Formula & Space group & System & Functional & Remark & Result \\
\hline
Hf2S3 & C2/m & (010) surface, 10.6 Å film & r2SCAN meta-GGA & - & mean nearest-neighbour distance 2.490 angstrom; separation of the film's two opposite outermost atomic planes 9.082 angstrom; shortest nearest-neighbor distance 2.424 angstrom \\
Ba5Sb4 & Cmce & (001) surface, 13.5 Å film & HSE06 hybrid DFT & - & mean nearest-neighbour distance 3.321 angstrom; separation of the film's two opposite outermost atomic planes 11.61 angstrom; shortest nearest-neighbor distance 2.854 angstrom \\
tetragonal Ca2Ir2In intermetallic & P4/mbm, no. 127 & (100) slab, 10.3 Å slab & r2SCAN meta-GGA & - & mean nearest-neighbour distance 2.682 angstrom; separation of the film's two opposite outermost atomic planes 9.528 angstrom; shortest nearest-neighbor distance 2.408 angstrom \\
hexagonal Cr4GeC2As & P-6m2, no. 187 & (11-20) slab, 7.3 Å slab & GGA-PBEsol & - & mean nearest-neighbour distance 2.054 angstrom; separation of the film's two opposite outermost atomic planes 6.492 angstrom; shortest nearest-neighbor distance 1.876 angstrom \\
orthorhombic rubidium copper oxide RbCuO2 & Cmcm, no. 63 & (100) slab, 4.9 Å slab & HSE06 hybrid DFT & - & mean nearest-neighbour distance 2.022 angstrom; separation of the film's two opposite outermost atomic planes 2.948 angstrom; shortest nearest-neighbor distance 1.805 angstrom \\
rhombohedral barium palladium aluminum antimonide Ba2Pd6AlSb & R-3m, no. 166 & (11-20) slab, 6.8 Å slab & r2SCAN meta-GGA & - & mean nearest-neighbour distance 2.644 angstrom; shortest nearest-neighbor distance 2.483 angstrom \\
cubic HfFePtAl intermetallic & F-43m, no. 216 & (110) slab, 4.4 Å slab & r2SCAN meta-GGA & - & mean nearest-neighbour distance 2.608 angstrom; separation of the film's two opposite outermost atomic planes 2.373 angstrom; shortest nearest-neighbor distance 2.600 angstrom \\
tetragonal ruthenium copper oxide Ru2CuO6 & P42/mnm, no. 136 & (100) slab, 6.7 Å slab & r2SCAN meta-GGA & - & mean nearest-neighbour distance 1.853 angstrom; separation of the film's two opposite outermost atomic planes 6.804 angstrom; shortest nearest-neighbor distance 1.739 angstrom \\
tetragonal SrCa2Ga intermetallic & P4/mmm, no. 123 & (110) slab, 7.9 Å slab & r2SCAN meta-GGA & - & mean nearest-neighbour distance 3.378 angstrom; separation of the film's two opposite outermost atomic planes 6.193 angstrom; shortest nearest-neighbor distance 3.138 angstrom \\
monoclinic In3Ga2Sn2 intermetallic & C2/m, no. 12 & (110) slab, 9.1 Å slab & GGA-PBEsol & - & mean nearest-neighbour distance 2.873 angstrom; separation of the film's two opposite outermost atomic planes 7.144 angstrom; shortest nearest-neighbor distance 2.713 angstrom \\
Zr6C5O & C2/m & (010) surface, 14.8 Å film & r2SCAN meta-GGA & - & mean nearest-neighbour distance 2.255 angstrom; separation of the film's two opposite outermost atomic planes 13.11 angstrom; shortest nearest-neighbor distance 2.190 angstrom \\
hexagonal La6InSn2 intermetallic & P-62m, no. 189 & (10-10) slab, 22.6 Å slab & r2SCAN meta-GGA & - & mean nearest-neighbour distance 3.266 angstrom; separation of the film's two opposite outermost atomic planes 20.69 angstrom; shortest nearest-neighbor distance 3.158 angstrom \\
TiAuZn2 & Fm-3m & (110) surface, 6.6 Å film & r2SCAN meta-GGA & - & mean nearest-neighbour distance 2.655 angstrom; separation of the film's two opposite outermost atomic planes 4.879 angstrom; shortest nearest-neighbor distance 2.606 angstrom \\
PdAu3Sn6 & P21/c & (001) surface, 14.4 Å film & GGA-PBEsol & - & mean nearest-neighbour distance 2.700 angstrom; separation of the film's two opposite outermost atomic planes 13.62 angstrom; shortest nearest-neighbor distance 2.649 angstrom \\
tetragonal Ca2Ag intermetallic & I4/mcm, no. 140 & (100) slab, 14.8 Å slab & r2SCAN meta-GGA & - & mean nearest-neighbour distance 3.105 angstrom; separation of the film's two opposite outermost atomic planes 13.82 angstrom; shortest nearest-neighbor distance 3.028 angstrom \\
trigonal Al4N3P & P3m1, no. 156 & (11-20) slab, 4.9 Å slab & r2SCAN meta-GGA & - & mean nearest-neighbour distance 1.887 angstrom; separation of the film's two opposite outermost atomic planes 4.419 angstrom; shortest nearest-neighbor distance 1.786 angstrom \\
BaLa8Ir4 & C2/m & (110) surface, 4.1 Å film & GGA-PBEsol & - & mean nearest-neighbour distance 2.771 angstrom; separation of the film's two opposite outermost atomic planes 3.458 angstrom; shortest nearest-neighbor distance 2.606 angstrom \\
Sc2NiGa intermetallic & - & thin (110)-oriented layer, ~9 Å thick, indexed on the ordered crystal's axes, outermost Ni replaced by Pd & GGA-PBEsol & - & mean nearest-neighbour distance 2.715 angstrom; vertical distance between the top and bottom atoms 7.071 angstrom; nearest-neighbour separation between a substitutional atom and the host film 2.618 angstrom \\
monoclinic SbTeSe & C2/m, no. 12 & (100) slab, 18.8 Å slab & r2SCAN meta-GGA & - & mean nearest-neighbour distance 2.709 angstrom; separation of the film's two opposite outermost atomic planes 16.45 angstrom; shortest nearest-neighbor distance 2.579 angstrom \\
monoclinic tantalum molybdenum nitride Ta3MoN4 & P2/m, no. 10 & (110) slab, 12.5 Å slab & GGA-PBEsol & - & mean nearest-neighbour distance 2.153 angstrom; separation of the film's two opposite outermost atomic planes 11.26 angstrom; shortest nearest-neighbor distance 2.076 angstrom \\
orthorhombic calcium arsenide CaAs2 & Pnma, no. 62 & (010) slab, 5.7 Å slab & r2SCAN meta-GGA & - & mean nearest-neighbour distance 2.570 angstrom; separation of the film's two opposite outermost atomic planes 4.131 angstrom; shortest nearest-neighbor distance 2.359 angstrom \\
orthorhombic tantalum rhodium germanide TaRhGe & Pnma, no. 62 & (010) slab, 5.7 Å slab & r2SCAN meta-GGA & - & mean nearest-neighbour distance 2.499 angstrom; separation of the film's two opposite outermost atomic planes 4.253 angstrom; shortest nearest-neighbor distance 2.315 angstrom \\
hexagonal GaZr4PN2 & P-6m2, no. 187 & (11-20) slab, 6.6 Å slab & r2SCAN meta-GGA & - & mean nearest-neighbour distance 2.261 angstrom; separation of the film's two opposite outermost atomic planes 5.570 angstrom; shortest nearest-neighbor distance 2.099 angstrom \\
monoclinic tin lead mercury selenide Sn3PbHgSe5 & Cm, no. 8 & - & r2SCAN meta-GGA & doubtful: the cells may differ in a second way, such as a distortion that only some of them made, so their differences needn't come from the stated change & mean nearest-neighbour distance 2.847 angstrom; length of lattice vector a 14.20 angstrom; angle β between the conventional lattice vectors a and c 117.5 deg; average bond length from Sn to its 6 closest atoms 3.016 angstrom \\